Crystal; Symmetry; System; Functional; Remark; log10 of the equilibrium concentration of dissolved He in atoms per host atom at 100 °C; log10 of the equilibrium concentration of dissolved He in atoms per host atom at 400 °C; log10 of the equilibrium concentration of dissolved He in atoms per host atom at 800 °C
Co; Fm-3m; He trapped at a vacancy, ferromagnetic, vacancies in equilibrium, under 1 bar of He, if no compound forms; RPBE; not checked against measurements; -57.8; -34.7; -24.0